Computed values

Crystal & Symmetry & Case & Method & ΔE$_f$ [eV] \\
\hline
SnPtS$_4$ & P-3m1, no. 164 & neutral H at an interstitial site (H$_{i}$), 36-atom cell, chemical potentials of the pure elements & rev-vdW-DF2 & 0.79 \\